Simulation summary

RbMg4YAs4 (P2/m, monoclinic) | MACE-MPA-0 (machine-learned potential) | bulk modulus 49 GPa
NbMoCo (Ima2, orthorhombic) | PET-OMat-S (machine-learned potential) | bulk modulus 215 GPa
LuPtSn2 (P4/mmm, tetragonal) | PET-OMat-S (machine-learned potential) | bulk modulus 97 GPa
In2GaAlO6 (P-6m2) | r2SCAN | bulk modulus 203 GPa